Compound, System, Method, Remark, "Adsorption energy with surface reaction, referenced to the gas-phase molecule (exothermic negative) [eV]"
acetic acid adsorbed on bare bixbyite In2O3(111), "coverage 0.56 per nm², reacted: split into C2H3O2 (on In) and H (on O), 1 O-H bond opened", ωB97M-V//r2SCAN+rVV10, other products may be lower, -2.82
"O2 on OH/H-terminated Ge(100)-(2×1), one of each per dimer, with the OH groups all on one side of the dimer row", "coverage 0.78 per nm², reacted: 2 of its O on 1 Ge, inserted into a surface bond, and in the surface 1 Ge-Ge bond opened", HSE06-D3//r2SCAN+rVV10, not checked against measurements; other products may be lower, -1.35
"AlCl3 adsorbed on Si(100)-(2×1), with one F on each dimer atom", "coverage 0.85 per nm², reacted: split into AlFCl2 (with F from the surface, on F) and Cl (on Si), 1 Al-Cl bond opened", r2SCAN+rVV10, "not checked against measurements; counts from the monomer, though the vapour can be largely dimers; other products may be lower", -1.26
methanol adsorbed on clean GaN(10-10), "coverage 1.01 per nm², reacted: split into CH3O (on Ga) and H (on N), 1 O-H bond opened", HSE06-D3//r2SCAN+rVV10, not checked against measurements; other products may be lower, -2.42
HCl on an otherwise clean Co(0001) surface, "coverage 1.19 per nm², reacted: split into Cl (on Co) and H (on Co), 1 Cl-H bond opened", rev-vdW-DF2, the same calculation in r2SCAN+rVV10 missed its lab check; other products may be lower, -2.03
butanal adsorbed on amorphous SiO2 with 4.1 OH per nm², "coverage 0.69 per nm², reacted: its O on 1 Si, 1 of its C on 1 O, inserted into a surface bond, and in the surface 1 Si-O bond opened", rev-vdW-DF2//r2SCAN+rVV10, "the same calculation in r2SCAN+rVV10 missed its lab check; one small patch, and a learned potential made the glass; the surface is metastable, as it has a lower form; other products may be lower", -1.39
"Ga2Cl6 adsorbed on hydroxylated α-Al2O3(0001), with 15.3 bridging OH per nm²", "coverage 0.73 per nm², reacted: split into 2 × GaCl3 (on O), 2 Ga-Cl bonds opened", HSE06-D3//r2SCAN+rVV10, not checked against measurements; other products may be lower, -3.05
"CO adsorbed on hydroxylated wurtzite ZnO(10-10), with 3.0 terminal OH, 3.0 bridging OH and 3.0 H2O per nm²", "coverage 0.75 per nm², reacted: CHO2 (with OH from the surface, on Zn)", RPBE-D3//r2SCAN+rVV10, not checked against measurements; other products may be lower, -0.21
MeSO3H adsorbed on bare Mo(110), "coverage 0.89 per nm², reacted: split into CH3SO (on Mo), O (on Mo) and OH (on Mo), 2 S-O bonds opened", rev-vdW-DF2, the same calculation in r2SCAN+rVV10 missed its lab check; other products may be lower, -6.34
adsorbed HBr on fluorinated bixbyite-phase Y2O3(111) with a bridging F density of 3.1 nm⁻², "coverage 0.52 per nm², reacted: split into Br (on Y) and H (on O), 1 Br-H bond opened", ωB97M-V//r2SCAN+rVV10, not checked against measurements; other products may be lower, -2.94
SiCl4 adsorbate on the W-terminated face of bare WC(0001), "coverage 1.14 per nm², reacted: split into SiCl2 (on W) and 2 × Cl (on W), 2 Si-Cl bonds opened", rev-vdW-DF2, the same calculation in r2SCAN+rVV10 missed its lab check; other products may be lower, -4.29
"SiH2I2 adsorbed on bare Si0.5Ge0.5(100), with buckled dimers (p(2×2))", "coverage 0.82 per nm², reacted: split into SiH2I (on Ge and Si) and I (on Si), 1 I-Si bond opened", r2SCAN+rVV10, this method missed its lab check; one random arrangement of the alloy; other products may be lower, -2.73
H2S adsorbed on bare TiC(100), "coverage 0.82 per nm², reacted: split into SH (on C and Ti) and H (on C), 1 S-H bond opened", vdW-DF2, the same calculation in r2SCAN+rVV10 missed its lab check; other products may be lower, -0.51
atom of oxygen adsorbed on the GaAs(110) slab with a single OH bound to each uppermost Ga and a single H bound to each uppermost As, "coverage 0.74 per nm², reacted: OH (with H from the surface, on As)", HSE06-D3//r2SCAN+rVV10, "not checked against measurements; the surface is metastable, as it has a lower form; other products may be lower", -5.05
CHF3 adsorbed on bare β-Si3N4(0001), "coverage 0.67 per nm², reacted: split into CHF (on N) and 2 × F (on Si), 2 C-F bonds opened", ωB97M-V//r2SCAN+rVV10, "not checked against measurements; the surface is metastable, as it has a lower form; other products may be lower", -5.31
SiMeCl3 adsorbed on amorphous HfO2 with 6.7 OH per nm², "coverage 0.84 per nm², reacted: split into SiCH3Cl2 (on O) and Cl (on Hf), 1 Si-Cl bond opened", HSE06-D3//r2SCAN+rVV10, "not checked against measurements; one small patch, and a learned potential made the glass; other products may be lower", -2.23
"Hf(NEt2)4 adsorbed on Ru(0001), with a full layer of H in fcc hollows", "coverage 0.63 per nm², reacted: HfC16H41N4 (with H from the surface, unbound)", vdW-DF2, not checked against measurements; other products may be lower, -1.45
trisilylamine adsorbed on bare rutile SnO2(110), "coverage 0.78 per nm², reacted: split into Si3NH8 (on O) and H (on O), 1 Si-H bond opened", r2SCAN+rVV10, "not checked against measurements; electrons probably enter the slab's conduction band, so it's sensitive to the cell and method; depends on the slab's thickness; other products may be lower", -3.75
"Hf(NMe2)4 adsorbed on TiN(111), with a full layer of O in the places of the next N, and H on one O in three", "coverage 0.62 per nm², reacted: HfC8H27N4 (with H3 from the surface, on O)", vdW-DF2, not checked against measurements; an idealized termination; other products may be lower, -2.47
"HfBr4 adsorbed on bare θ-TaN(0001), ending in Ta", "coverage 1.12 per nm², reacted: split into HfBr2 (on Ta) and 2 × Br (on Ta), 2 Br-Hf bonds opened", r2SCAN+rVV10, "this method missed its lab check; the surface is metastable, as it has a lower form; other products may be lower", -5.14
GaMe3 adsorbed on bare β-Ga2O3(010), "coverage 0.73 per nm², reacted: split into GaC2H6 (on O) and CH3 (on Ga), 1 Ga-C bond opened", r2SCAN+rVV10, "not checked against measurements; the surface is metastable, as it has a lower form; other products may be lower", -3.57
"SiH3(NEt2) adsorbed on hydroxylated anatase TiO2(001), with 4.7 terminal OH per nm²", "coverage 0.78 per nm², reacted: SiC4H14N (with H from the surface, unbound)", rev-vdW-DF2//r2SCAN+rVV10, not checked against measurements; the real surface's reconstruction is left out; other products may be lower, -0.99
SiCl4 adsorbed on bare W(110), "coverage 0.88 per nm², reacted: split into SiCl (on W) and 3 × Cl (on W), 3 Si-Cl bonds opened", rev-vdW-DF2, the same calculation in r2SCAN+rVV10 missed its lab check; other products may be lower, -5.02
"Si2H6 adsorption complex on OH-covered amorphous InGaZnO4, with 6.9 OH groups/nm²", "coverage 0.86 per nm², reacted: split into SiH4 (unbound) and SiH2 (on O), 1 Si-Si and 1 Si-H bonds opened and 1 Si-H bond formed", RPBE-D3//r2SCAN+rVV10, "not checked against measurements; electrons probably enter the slab's conduction band, so it's sensitive to the cell and method; one small patch, and a learned potential made the glass; the surface is metastable, as it has a lower form; other products may be lower", -1.20